DFT results

When Mg5Au4Bi (P4/mmm) is calculated with r2SCAN meta-GGA, the unscreened Drude plasma energy is 7.60 eV, the lowest bare plasma energy over all polarisations is 6.42 eV, the lowest-energy plasmon is 9.43 eV, the plasmonic figure of merit −ε′/ε″ at 633 nm is 1.9, the solar absorptance of an opaque sample is 15 % and the visible light transmission (VLT) through a 10 nm film is 25 %.
We ran r2SCAN meta-GGA on CaMgGa4 (P-6m2) and found that its unscreened Drude plasma energy is 3.52 eV, its lowest bare plasma energy over all polarisations is 2.66 eV, its lowest-energy plasmon is 13.51 eV, its solar absorptance of an opaque sample is 39 %, its visible light transmission (VLT) through a 10 nm film is 7 % and its spectral extent of optical hyperbolicity is 0.12 eV.
We ran r2SCAN meta-GGA on Y3Ni4Ge4 (Immm, no. 71) and found that its unscreened Drude plasma energy is 2.70 eV, its lowest bare plasma energy over all polarisations is 2.40 eV, its lowest-energy plasmon is 16.19 eV, its solar absorptance of an opaque sample is 51 %, its visible light transmission (VLT) through a 10 nm film is 29 % and its spectral extent of optical hyperbolicity is 0.00 eV.
When Zr4IrCu3 (R-3m, no. 166) is calculated with r2SCAN meta-GGA, the unscreened Drude plasma energy is 3.32 eV, the lowest bare plasma energy over all polarisations is 3.08 eV, the lowest-energy plasmon is 13.90 eV, the plasmonic figure of merit −ε′/ε″ at 633 nm is 0.47, the solar absorptance of an opaque sample is 40 % and the visible light transmission (VLT) through a 10 nm film is 34 %.
When Cu8Ge (I4/mmm, no. 139) is calculated with r2SCAN meta-GGA, the unscreened Drude plasma energy is 7.22 eV, the lowest bare plasma energy over all polarisations is 6.99 eV, the lowest-energy plasmon is 12.36 eV, the plasmonic figure of merit −ε′/ε″ at 633 nm is 1.9, the solar absorptance of an opaque sample is 21 % and the visible light transmission (VLT) through a 10 nm film is 40 %.
We ran r2SCAN meta-GGA on Y2IrGa6 (C2/m) and found that its unscreened Drude plasma energy is 3.55 eV, its lowest bare plasma energy over all polarisations is 3.31 eV, its lowest-energy plasmon is 14.60 eV, its solar absorptance of an opaque sample is 43 %, its visible light transmission (VLT) through a 10 nm film is 22 % and its spectral extent of optical hyperbolicity is 0.00 eV.
We ran r2SCAN meta-GGA on LaRh6GeSi3 (P-6m2, no. 187) and found that its unscreened Drude plasma energy is 3.29 eV, its lowest bare plasma energy over all polarisations is 2.98 eV, its lowest-energy plasmon is 17.81 eV, its solar absorptance of an opaque sample is 46 %, its visible light transmission (VLT) through a 10 nm film is 21 % and its spectral extent of optical hyperbolicity is 0.00 eV.
We ran r2SCAN meta-GGA on Sc4AgZn3 (R-3m, no. 166) and found that its unscreened Drude plasma energy is 4.19 eV, its lowest bare plasma energy over all polarisations is 3.97 eV, its lowest-energy plasmon is 13.21 eV, its solar absorptance of an opaque sample is 47 %, its visible light transmission (VLT) through a 10 nm film is 34 % and its spectral extent of optical hyperbolicity is 0.00 eV.
When Ho4NiB14 (P4/mnc, no. 128) is calculated with r2SCAN meta-GGA, the unscreened Drude plasma energy is 2.46 eV, the lowest bare plasma energy over all polarisations is 2.22 eV, the lowest-energy plasmon is 19.62 eV, the solar absorptance of an opaque sample is 50 %, the visible light transmission (VLT) through a 10 nm film is 39 % and the spectral extent of optical hyperbolicity is 0.00 eV.
When Pd3Pt2Bi2 (C2/m, no. 12) is calculated with r2SCAN meta-GGA, the unscreened Drude plasma energy is 4.59 eV, the lowest bare plasma energy over all polarisations is 3.78 eV, the lowest-energy plasmon is 10.40 eV, the plasmonic figure of merit −ε′/ε″ at 633 nm is 0.30, the solar absorptance of an opaque sample is 36 % and the visible light transmission (VLT) through a 10 nm film is 23 %.
We ran r2SCAN meta-GGA on La6MgRu2 (C2/m, no. 12) and found that its unscreened Drude plasma energy is 2.25 eV, its lowest bare plasma energy over all polarisations is 1.92 eV, its lowest-energy plasmon is 12.01 eV, its solar absorptance of an opaque sample is 41 %, its visible light transmission (VLT) through a 10 nm film is 21 % and its spectral extent of optical hyperbolicity is 0.00 eV.
When NiRhZnSn (F-43m, no. 216) is calculated with r2SCAN meta-GGA, the unscreened Drude plasma energy is 6.29 eV, the lowest-energy plasmon is 13.14 eV, the plasmonic figure of merit −ε′/ε″ at 633 nm is 0.14, the solar absorptance of an opaque sample is 42 %, the visible light transmission (VLT) through a 10 nm film is 40 % and the ⟨ε2^inter⟩ (800–2500 nm) is 9.6.